Computed values

The V_Al–Ca_Al center in alpha-alumina was studied in DFT-r2SCAN (remark: Ca_Al–v_Al(-1) can rearrange into a lower defect; Ca_Al–v_Al can rearrange into a lower defect), where its transition level above valence band (-1/-2) equals 1.09 eV.
P_Al in ordered Ga₀.₇₅Al₀.₂₅P in P4̄3m, No. 215 was studied in DD-RSH-CAM, where its transition level above valence band (+2/+1) equals 1.36 eV, its transition level below conduction band (+2/+1) equals 1.02 eV, its transition level above valence band (+1/0) equals 1.45 eV, its transition level below conduction band (+1/0) equals 0.93 eV, its transition level above valence band (0/-1) equals 2.28 eV and its transition level below conduction band (0/-1) equals 0.10 eV.
V_Ca in Sn₂Al₂Ca₂O₉ in Pbcn, No. 60 was studied in DD-RSH-CAM, where its transition level above valence band (-1/-2) equals 3.05 eV and its transition level below conduction band (-1/-2) equals 3.61 eV.
N_S in stannite InZn₂CuS₄ was studied in r2SCAN with HSE06 band edges (remark: further charges may be stable), where its transition level above valence band (0/-1) equals 0.59 eV and its transition level below conduction band (0/-1) equals 1.45 eV.
Within r2SCAN+rVV10 with HSE06 band edges, Pr on Sn's site in Zr3Sn2Se8 in C2/m (remark: 4f levels left out) is found to have a transition level above valence band (+1/0) of 0.90 eV and a transition level below conduction band (+1/0) of 0.00 eV.
V_Te in ditellurium pentoxide in P2₁, No. 4 was studied in DFT-HSE06 (remark: further charges may be stable), where its transition level above valence band (+2/+1) equals 1.58 eV, its transition level below conduction band (+2/+1) equals 1.59 eV, its transition level above valence band (+1/0) equals 1.77 eV, its transition level below conduction band (+1/0) equals 1.40 eV, its transition level above valence band (0/-1) equals 2.12 eV and its transition level below conduction band (0/-1) equals 1.05 eV.
Fᵢ in carbon in Fd3̄m, No. 227 was studied in r2SCAN with HSE06 band edges, where its transition level above valence band (+1/0) equals 3.40 eV and its transition level below conduction band (+1/0) equals 1.91 eV.
Within DFT-HSE06, V_Ag in HgAg₂SiS₄ in Pmn2₁, No. 31 (remark: further charges may be stable) is found to have a transition level above valence band (+1/-1) of 0.10 eV and a transition level below conduction band (+1/-1) of 1.56 eV.
Within r2SCAN with HSE06 band edges, In vacancy in MgIn2S4 in Fd-3m (remark: further charges may be stable) is found to have a transition level above valence band (-1/-3) of 1.71 eV and a transition level below conduction band (-1/-3) of 1.04 eV.
Within DFT-HSE06, a vanadium-on-zinc antisite in VZn₂BiO₆ in P1̄, No. 2 (2i site at (0.28, 0.39, 0.67)) is found to have a transition level above valence band (0/-1) of 3.05 eV and a transition level below conduction band (0/-1) of 1.00 eV.
Within DFT-HSE06, Sb on Sn's site in BaSn2O3 in C2/c (remark: further charges may be stable) is found to have a transition level above valence band (+1/0) of 1.33 eV and a transition level below conduction band (+1/0) of 0.39 eV.
Within r2SCAN with HSE06 band edges, La_Ca in paralstonite barium calcium carbonate is found to have a transition level above valence band (+1/-1) of 4.16 eV and a transition level below conduction band (+1/-1) of 1.94 eV.
Within DFT-HSE06, Mnᵢ in monoclinic hafnium oxide is found to have a transition level above valence band (+4/+3) of 0.01 eV, a transition level below conduction band (+4/+3) of 5.71 eV, a transition level above valence band (+3/+2) of 2.17 eV, a transition level below conduction band (+3/+2) of 3.54 eV, a transition level above valence band (+2/+1) of 4.05 eV and a transition level below conduction band (+2/+1) of 1.67 eV.
V_Bi in bismuth copper oxyselenide in P4/nmm, No. 129 was studied in r2SCAN with HSE06 band edges, where its transition level above valence band (0/-1) equals 0.00 eV, its transition level below conduction band (0/-1) equals 1.13 eV, its transition level above valence band (-1/-2) equals 0.00 eV, its transition level below conduction band (-1/-2) equals 1.13 eV, its transition level above valence band (-2/-3) equals 0.01 eV and its transition level below conduction band (-2/-3) equals 1.12 eV.
Within DFT-HSE06, the Hᵢ–N_O center in α-quartz silica is found to have a transition level above valence band (+1/0) of 1.19 eV and a transition level below conduction band (+1/0) of 6.59 eV.
Within DFT-HSE06, Li_Ca in CaTa₂O₂₁P₆ in C2/m, No. 12 (remark: further charges may be stable) is found to have a transition level above valence band (0/-1) of 1.10 eV and a transition level below conduction band (0/-1) of 3.72 eV.